| Compound | Symmetry | Theory | Result |
|---|---|---|---|
| Cu6NiGeS8 | F-43m, cubic | r²SCAN | electric field gradient Vzz at Cu -1.13 ×10²¹ V/m²; (Vxx − Vyy)/Vzz at the Cu site 0.19; absolute value of eQV_zz/h at the copper nucleus 6.01 MHz; highest Cu NQR frequency 3.02 MHz; electric field gradient Vzz at Ni 0.00 ×10²¹ V/m²; electric field gradient Vzz at Ge 0.00 ×10²¹ V/m² |
| Pt3Sb2S2 | I2_13, cubic | r²SCAN | electric field gradient Vzz at Sb 15.5 ×10²¹ V/m²; (Vxx − Vyy)/Vzz at the Sb site 0.00; absolute value of eQV_zz/h at the antimony nucleus 203 MHz; highest Sb NQR frequency 61.0 MHz; electric field gradient Vzz at S -3.29 ×10²¹ V/m²; (Vxx − Vyy)/Vzz at the S site 0.00 |
| Ta2Ni9Ge | P4/mmm, tetragonal | r²SCAN | electric field gradient Vzz at Ta 1.78 ×10²¹ V/m²; (Vxx − Vyy)/Vzz at the Ta site 0.00; absolute value of eQV_zz/h at the tantalum nucleus 136 MHz; highest Ta NQR frequency 29.2 MHz; electric field gradient Vzz at Ge 0.37 ×10²¹ V/m²; (Vxx − Vyy)/Vzz at the Ge site 0.00 |
| La4ZnSi3 | Pmm2, orthorhombic | r²SCAN | electric field gradient Vzz at Zn 4.24 ×10²¹ V/m²; (Vxx − Vyy)/Vzz at the Zn site 0.35; absolute value of eQV_zz/h at the zinc nucleus 12.5 MHz; highest Zn NQR frequency 3.67 MHz |
| AgSn2Bi | R-3m, rhombohedral | r2SCAN+rVV10 | electric field gradient Vzz at Ag -2.26 ×10²¹ V/m²; (Vxx − Vyy)/Vzz at the Ag site 0.00; electric field gradient Vzz at Sn -8.99 ×10²¹ V/m²; (Vxx − Vyy)/Vzz at the Sn site 0.00; electric field gradient Vzz at Bi -16.6 ×10²¹ V/m²; (Vxx − Vyy)/Vzz at the Bi site 0.00 |
| corundum-type Mg4Nb2O9 | - | r²SCAN | electric field gradient Vzz at Nb 6.32 ×10²¹ V/m²; (Vxx − Vyy)/Vzz at the Nb site 0.00; absolute value of eQV_zz/h at the niobium nucleus 48.9 MHz; highest Nb NQR frequency 8.15 MHz |
| Y2Pd2Bi | P4/mbm, tetragonal | r²SCAN | electric field gradient Vzz at Y 6.12 ×10²¹ V/m²; (Vxx − Vyy)/Vzz at the Y site 0.83; electric field gradient Vzz at Pd 9.20 ×10²¹ V/m²; (Vxx − Vyy)/Vzz at the Pd site 0.74; absolute value of eQV_zz/h at the palladium nucleus 147 MHz; highest Pd NQR frequency 40.5 MHz |
| Ca2FeCrO5 | Pnma, orthorhombic | r2SCAN+U | electric field gradient Vzz at Ca 2.79 ×10²¹ V/m²; (Vxx − Vyy)/Vzz at the Ca site 0.51; absolute value of eQV_zz/h at the calcium nucleus 2.75 MHz; highest Ca NQR frequency 0.574 MHz; electric field gradient Vzz at Fe -7.49 ×10²¹ V/m²; (Vxx − Vyy)/Vzz at the Fe site 0.10 |
| Cs2CdZn2O4 | C2/m | r²SCAN | electric field gradient Vzz at Cs -8.70 ×10²¹ V/m²; (Vxx − Vyy)/Vzz at the Cs site 0.47; absolute value of eQV_zz/h at the cesium nucleus 0.721 MHz; highest Cs NQR frequency 0.151 MHz; electric field gradient Vzz at Cd 24.2 ×10²¹ V/m²; (Vxx − Vyy)/Vzz at the Cd site 0.25 |
| Mg2InSi | P2_1/m, monoclinic | r²SCAN | electric field gradient Vzz at In -8.77 ×10²¹ V/m²; (Vxx − Vyy)/Vzz at the In site 0.41; absolute value of eQV_zz/h at the indium nucleus 164 MHz; highest In NQR frequency 26.9 MHz; electric field gradient Vzz at Si -1.12 ×10²¹ V/m²; (Vxx − Vyy)/Vzz at the Si site 0.70 |
| SmRu2B2 | Fddd | r²SCAN | electric field gradient Vzz at Ru 11.5 ×10²¹ V/m²; (Vxx − Vyy)/Vzz at the Ru site 0.63; absolute value of eQV_zz/h at the ruthenium nucleus 128 MHz; highest Ru NQR frequency 35.9 MHz; electric field gradient Vzz at B -1.17 ×10²¹ V/m²; (Vxx − Vyy)/Vzz at the B site 0.64 |
| Cd3PAt3 | Pm, monoclinic | r2SCAN+rVV10 | electric field gradient Vzz at P 0.68 ×10²¹ V/m²; (Vxx − Vyy)/Vzz at the P site 0.29 |